DFT results

We ran optB88-vdW//rev-vdW-DF2 on the reaction MoO2Br2* → MoOBr2* + O* on Mo(321) precovered with 5.4 Si per nm² (1.11 nm² cell) (remark: the same calculation in rev-vdW-DF2 missed its lab check on clean surfaces' barriers; it may split as it lands) and found that its intrinsic activation energy of the surface step, from the adsorbed reactant is 0.34 eV.
When a C atom (bonded to H, 2 C and Mg; one of 10 alike) of intact adsorbed MgCp2 on β-Si$_3$N$_4$(0001) termination carrying 6.0 OH + 6.0 NH per nm² (coverage 0.67 per nm²) is calculated with HSE06 ΔSCF on r²SCAN+rVV10 geometries (remark: not checked against measurements; the surface is metastable, as it has a lower form), the C 1s core-level shift with respect to C bound to H, 2 C and Mg in gas-phase magnesocene is -1.10 eV.
When the reaction cyclo[C(CCH2)CCHCHCH]* → cyclo[CCCHCHCH]* + CH2C* on Co/Si-terminated CoSi2(110) is calculated with r²SCAN+rVV10//rev-vdW-DF2 (remark: not checked against measurements; the surface itself rearranges), the ΔE of reaction with adsorbates at infinite separation is 0.48 eV.
When wurtzite GaN with 16.7% Ca and 16.7% Zr on the cation sublattice ((0001) film at -2% biaxial strain, one quasi-random Ga32Ca8Zr8N48 cell) is calculated with PBEsol (remark: not checked against measurements), the basal-plane static dielectric constant at fixed strain is 12.05 and the ε$_{33}$^S (static) is 14.01.
We ran HSE06 on r²SCAN+rVV10 geometries on Hf$_{0.5}$Zr$_{0.5}$O$_2$ (polar orthorhombic, No. 29) doped with Y on 3.12% of cation sites and H on 1.56% of anion sites (stress-free, one quasi-random Zr16Hf15YO63H cell, lowest unconstrained path found for polarization reversal in 32 formula units) (remark: not checked against measurements; its saddle is one of uniform reversal) and found that its barrier height for polarization switching is 53.4 meV per formula unit.
When the reaction CH3(g) + H* → CH4(g) (abstraction by a radical) at a surface In atom on InN(0001) with adsorbed H (H on three top atoms in four, 1.30 nm² cell) is calculated with RPBE//r²SCAN+rVV10 (remark: not checked against measurements; its electronic state is in doubt), the E$_{rxn}$ (separated products vs. separated reactants) is -2.34 eV, the ΔE$_{rxn}$ from the separated reactants to the adsorbed products, prior to desorption is -2.20 eV and the energy needed to release the adsorbed product into the gas phase is -0.14 eV.
When Au on Si's site next to interstitial Mn in diamond cubic Si in Fd-3m (in its lowest form at each charge) is calculated with r²SCAN, the relaxation volume in charge state 0 is 10.0 Å³, the lowest (most negative or least positive) strain derivative of the formation energy among defect orientations, (001) biaxial tension, q = 0 is -88 meV/%, the biaxial strain coefficient of the defect formation energy ((001) plane, tensile positive), highest value over all orientations, charge state 0 is -54 meV/%, the minimum ∂E$_{form}$/∂ε over orientations, uniaxial tension along [110] with lateral relaxation, charge state 0 is -55 meV/% and the rate of change of the formation energy with uniaxial-stress tensile strain along [110], q = 0, highest value over orientations is 5 meV/%.
When an O atom (bonded to 3 In and 1 Zn at 2.05 to 2.40 Å) in amorphous In-Zn oxide (In:Zn = 1:1) (defect-free, quenched sample 5) is calculated with HSE06 on r²SCAN geometries (remark: such values missed their lab check; a learned potential made the glass), the ¹⁷O quadrupolar coupling constant C_Q is 4.08 MHz.
When a freestanding (001)-oriented tetragonal HfO$_2$ (P42/nmc) thin film with a thickness of 6 cation layers (indexed on a 3.6 × 3.6 × 5.2 Å cell, at +3% biaxial strain, bare) is calculated with one-shot HSE06 on r²SCAN+rVV10 orbitals and geometries (remark: not checked against measurements), the energy of the equally strained parent crystal relative to the unstrained bulk monoclinic (P21/c) phase is 265.8 meV per cation.
When the reaction Ga-O + CH3OH → Ga-OCH3 + H-O of one molecule with one Ga-O bond in amorphous phase of InGaZnO$_4$ (at one 1.84 Å bond picked for a low product, with the attacked Ga bonded to 4 O, and the leaving O to 2 Ga and 1 Zn at angles of 111° and 123° to the bond, at the transition state) is calculated with r²SCAN+rVV10 (remark: a learned potential made the glass; other bonds change too), the net charge on the attacked Ga by Bader partitioning is 1.90 e, the net Bader charge on the departing O is -1.32 e, the Bader charge on the O atom of the molecule is -1.25 e and the partial charge (Bader) on the transferred H is 0.64 e.
We ran transition-state theory on ωB97M-V//r²SCAN+rVV10 on the reaction Ge-H* + AlMe2(OiPr) → Ge-Me* + AlHMe(OiPr) (ligand's swap with surface hydrogen) on Ge(100)-(2×1)-H with singly H-terminated dimer atoms (1.28 nm² cell) (remark: not checked against measurements) and found that its log10 k$_{ads}$→TS (k in s⁻¹) at 100 °C is -6.4, its log10 k$_{ads}$→TS (k in s⁻¹) at 200 °C is -2.5, its log10 k$_{ads}$→TS (k in s⁻¹) at 300 °C is 0.0 and its log10 k$_{ads}$→TS (k in s⁻¹) at 400 °C is 1.7.
When gaseous SbH2(NHtBu) (name: (tert-butylamido)dihydridoantimony) is calculated with PBE0-D3(BJ)//ωB97X-D3(BJ) (remark: not checked against measurements; the ion is at best metastable), the AIE is 7.61 eV, the adiabatic electron affinity E$_{ea}$ is -0.22 eV and the vertical detachment energy of the anion is 0.95 eV.
When the ligand transfer F* + Al(CH3)2(OCH3) → OCH3* + AlF(CH3)2, which hands OCH3 to a top Si atom (originally bonded to 3 O and 1 F) on α-cristobalite SiO2(101) with 4.9 F per nm² (1.63 nm² cell) is calculated with ωB97M-V//r²SCAN+rVV10 (remark: not checked against measurements), the energy of adsorption before the reaction step (negative if bound) is -1.27 eV and the reaction energy at infinite separation of both reactants and products is -0.36 eV.
We ran rev-vdW-DF2 on one Sb atom replacing an Ti atom in the topmost plane of the C54-TiSi$_2$(131) surface terminated by both Si and Ti (axes a < b < c) (remark: this method missed its lab check on pure metals; metastable, as the impurity lies lower away from the site) and found that its ΔE for host + SbH$_3$(g) → host with Sb in place of one Ti + 3/2 H$_2$(g) + Ti(s) is -0.28 eV and its segregation energy ΔE$_{seg}$ referenced to a like site 4.6 Å beneath the surface (negative values favour this site) is -3.35 eV.
When NH2 adsorbed on Rh(211) precovered with 5.6 Cl per nm² (1.07 nm² cell) is calculated with r²SCAN+rVV10//rev-vdW-DF2 (remark: the same calculation in rev-vdW-DF2 missed its lab check on clean surfaces; the slab's lower magnetic state isn't used), the formation energy (reference species: NH$_3$(g), H$_2$(g)) is -0.55 eV and the shift in adsorption energy vs. the clean surface (positive if weaker) is 0.52 eV.
We ran HSE06 on r²SCAN geometries on an O atom (bonded to 1 In, 1 Ga and 1 Zn; 3.94 Å from the defect) at interstitial H (charge -1; as a hydroxyl; nearest metals In at 2.6 Å, In at 2.6 Å, Ga at 2.7 Å, Ga at 2.8 Å and Ga at 3.0 Å) in non-crystalline In–Ga–Zn oxide with [In]:[Ga]:[Zn] = 1:2:1 (remark: such values missed their lab check; a learned potential made the glass; metals trap two of the electrons, and in HSE06 such forms are almost never as stable as charge +1; includes a lasting rearrangement of the glass) and found that its ¹⁷O quadrupolar coupling constant C_Q is -4.85 MHz.